Calculated properties

According to r2SCAN with HSE06 band edges, LiAlGe [F-43m] has a p-type Fermi-level pinning energy relative to the valence band maximum of -0.69 eV and an E_C − E_F at the n-type dopability limit of -0.31 eV. According to r2SCAN with HSE06 band edges, monoclinic Ba₂BiO₆Ta (remark: The perfect crystal gains by a distortion that a defect or a carrier set off in another calculation, so it is probably unstable at 0 K, and these numbers are for the undistorted form) has a p-type Fermi-level pinning energy relative to the valence band maximum of 0.80 eV. At the r2SCAN with HSE06 band edges level, lithium hexafluorohafnate [P3̄1m] (remark: only lower bounds) shows a p-type Fermi-level pinning energy relative to the valence band maximum of 1.35 eV and an E_C − E_F at the n-type dopability limit of 1.61 eV. According to r2SCAN+rVV10 with HSE06 band edges, AsCuO₄ [C2/m] (remark: only lower bounds) has a p-type Fermi-level pinning energy relative to the valence band maximum of 1.07 eV and an E_C − E_F at the n-type dopability limit of -0.51 eV. At the r2SCAN with HSE06 band edges level, BiO₆SbSn [P312] shows a p-type Fermi-level pinning energy relative to the valence band maximum of 1.60 eV and an E_C − E_F at the n-type dopability limit of 0.77 eV. According to r2SCAN+rVV10 with HSE06 band edges, As2Se2S [C2/m] has a p-type Fermi-level pinning energy relative to the valence band maximum of -0.05 eV. At the r2SCAN+rVV10 with HSE06 band edges level, BeTe₄Zn₃ [P4̄3m] shows a p-type Fermi-level pinning energy relative to the valence band maximum of -0.69 eV and an E_C − E_F at the n-type dopability limit of 1.06 eV. At the r2SCAN with HSE06 band edges level, lanthanum copper oxysulfide [P4/nmm] shows a p-type Fermi-level pinning energy relative to the valence band maximum of -0.33 eV and an E_C − E_F at the n-type dopability limit of 1.93 eV.